| crystal | space group | system | functional | remark | result |
|---|---|---|---|---|---|
| WZnAl2 | I-4m2 | under biaxial strain of +1% in the (001) plane | r²SCAN | - | volume 14.7 Å³ per atom |
| NaCeS2 | R-3m | - | MACE-MPA-0 (machine-learned potential) | without LO-TO splitting | maximum zone-center phonon frequency (no LO-TO splitting) 233 cm-1 |
| HfTaPt10 | C2/m | - | HSE12s | - | N(E) within ~0.4 eV of EF 0.560 states/eV per atom |
| hexagonal HfB2 | - | -1% strain applied along the [1-100] axis | PET-OMAD-S (machine-learned potential) | - | frequency of the lowest Γ-point optical mode (negative values denote imaginary frequencies) 411.7 cm-1 |
| BiAg2GaS4 | I-4 | - | HSE06 | - | volume 25.0 Å³ per atom |
| MgHg3ZnTe5 | R3m | - | HSE06 | - | calculated energy band gap 0.54 eV |
| SrZnO2 | Cmcm | - | GGA-PBEsol | - | average high-frequency dielectric constant 4.301; isotropically averaged refractive index n(λ → ∞) 2.074 |
| K5AgO2S | P4/mmm | using the K5AuO2S cell parameters | GGA-PBEsol | without LO-TO splitting | maximum zone-center phonon frequency (no LO-TO splitting) 563 cm-1 |
| Zr3TeSe5 | P31m | using the Ti3TeSe5 cell parameters | rVV10 | - | frequency of the lowest Γ-point optical mode (negative values denote imaginary frequencies) 82.13 cm-1 |
| AgCuCdPbSe4 | I-4 | - | GGA-PBEsol | - | N(E) within ~0.2 eV of EF 0.263 states/eV per atom; arithmetic mean of the Voigt and Reuss shear moduli 14.33 GPa; modulus of elasticity (Hill average) 39.54 GPa; elastic stiffness c11 67.29 GPa; elastic stiffness c12 50.52 GPa; elastic stiffness c13 49.04 GPa |
| BaMg4Ge2Si | P4/mmm | - | PET-MAD-S 1.6 (machine-learned potential) | - | elastic stiffness c44 43.29 GPa; Poisson's ratio νH in the Hill approximation 0.186; longitudinal acoustic velocity (polycrystalline average) 5.358 km/s; shear sound speed (polycrystalline) 3.328 km/s; Debye temperature from elastic constants 382.6 K |
| CsAuF6 | R-3m | under biaxial strain of -1% in the (0001) plane | PET-MAD-S 1.6 (machine-learned potential) | - | volume 18.3 Å³ per atom |
| BaCdO2 | P3_121 | using the BaZnO2 cell parameters | HISS | - | calculated minimum direct band gap 3.963 eV |
| TiNiCuAl | F-43m | under biaxial strain of +1% in the (001) plane | MACE-MPA-0 (machine-learned potential) | without LO-TO splitting | maximum zone-center phonon frequency (no LO-TO splitting) 287 cm-1 |
| In2Al2Sb3As | R3m | - | MS0 | - | volume 30.6 Å³ per atom |
| Rb2NaP | P6_3/mmc | under biaxial strain of +0.75% in the (0001) plane | DD-RSH-CAM | - | calculated minimum direct band gap 1.138 eV |
| SnAs | C2/m | - | rVV10 | - | volume 29.3 Å³ per atom |
| Hf2Ta3N4 | P-3m1 | - | OFR2 | - | volume 11.8 Å³ per atom |
| HfZr2O6 | P-31m | - | GGA-PBEsol | - | frequency of the lowest Γ-point optical mode (negative values denote imaginary frequencies) 41.19 cm-1; average high-frequency dielectric constant 5.177; isotropically averaged refractive index n(λ → ∞) 2.275; birefringence Δn (ne − no) -0.194 |
| AuCrO2 | R-3m | - | BEEF-vdW | not the ground state | magnetic moment per atom 0.75 μB/atom |
| CaMg5Se6 | C2/m | at 4 GPa | r²SCAN | - | longest Mg–neighbour distance in the first coordination sphere 2.744 angstrom; relative volume change -5.504 % |
| NiRhF6 | R-3 | on the lattice of ZnRhF6 | CHGNet 0.3.0 (machine-learned potential) | - | frequency of the lowest Γ-point optical mode (negative values denote imaginary frequencies) 103.5 cm-1 |
| Sr2HfO4 | Pbam | under biaxial strain of +3% in the (001) plane | HSE06 | - | calculated minimum direct band gap 4.988 eV; strain energy per atom 19.66 meV atom⁻¹; mean in-plane normal stress in the tension-positive convention 6.722 GPa |
| Cu2CaSiSe4 | I-42m | - | optB88-vdW | - | CBM effective mass 0.15 m_e |